r2SCAN ΔSCF on r2SCAN+rVV10 geometries gives a surface Al atom (bonded to 3 N, and to S of the adsorbate; 1.7 Å below the adsorbate-free surface's top heavy atom) beside intact adsorbed H2S on AlN (0001) face with adsorbed fluorine (F/top-layer Al atomic ratio = 0.75) (coverage 1.00 per nm²) (remark: its lab check passed, but had no case like this; the slab has an unscreened polarization field; the slab's own field lowers the top's lines by roughly 0.55 eV against the substrate's; a bond of the surface opens) a ΔBE(Al 2p3/2) vs. the substrate peak of 0.14 eV and an Al 2p3/2 XPS shift due to initial-state effects, measured from the substrate's own peak of 0.08 eV.

PBEsol ΔSCF on r2SCAN+rVV10 geometries gives a surface Al atom (bonded to 5 O; 2.4 Å below the adsorbate-free surface's top heavy atom) beside intact adsorbed ZrCl4 on bare amorphous Al2O3 (coverage 0.90 per nm²) (remark: its lab check passed, but had no case like this; one small patch, and a learned potential made the glass; at best metastable, as a reacted form is lower) a ΔBE(Al 2p3/2) vs. the substrate peak of 0.26 eV.